trigonal Ge₃Pb₅C₅Sn₃ (#156) by rev-vdW-DF2 -> mass density 7.776 g/cc, average nearest-neighbor distance 2.393 angstrom, unit cell dimension a 3.614 angstrom, c-axis length 31.52 angstrom, d_avg (Pb site to first-shell neighbours) 2.502 angstrom
orthorhombic ZrTiSiGe (#25) by PET-OMat-S (machine-learned potential) -> ΔHf -0.54 eV atom⁻¹